compound & case & functional & result \\
\hline
the third transition state in the aqueous cleavage of the Ge-O bond of Ge(OH)3-OGe(OH)3 (a cluster model of GeO2) by water & 4 further explicit waters, in pure water, associative path; at this point: H transfer & B3LYP-D4/C-PCM & Ge–O_LG distance (LG: leaving group) 1.992 Å; imag. freq. (abs. value) 614 cm^-1 \\
second intermediate in the aqueous cleavage of the Ge-O bond of Ge(OH)F2-OSiH3 (a cluster model of SiGe's oxide) by H3PO4 & 3 further explicit waters, etchant at 1 mol/L, associative path; at this point: adduct & B3LYP-D4/C-PCM & Ge–O_LG distance (LG: leaving group) 1.870 Å \\